Calculated properties

When an F atom (bonded to 2 Cu of the surface; F-surface Cu 2.05 to 2.10 Å; one of 2 alike) of reacted SF6 (split into F3S (with no bond to the surface) and 3 × F (on Cu)) on bare Cu(100) (coverage 0.99 per nm²) is calculated with PBEsol ΔSCF on r2SCAN+rVV10 geometries (remark: not checked against measurements; other products may be lower), the ΔBE(F 1s) vs. F bonded to S in SF6(g) (adsorbate-free surface work function Φ added) is -6.48 eV.

When the removal of one surface atom as SiBr4(g) on initially bare Si-Co-Si-trilayer-terminated CoSi2(111) after adsorption of 12.8 Br per nm² (simulation cell with a 1.10 nm² cross-section parallel to the surface) is calculated with rev-vdW-DF2//r2SCAN+rVV10 (remark: not checked against measurements; a rebuilt layer, which a real surface needn't reach; an upper bound), the lowest removal energy found among the sites, with any ligands supplied by the surface is 0.21 eV.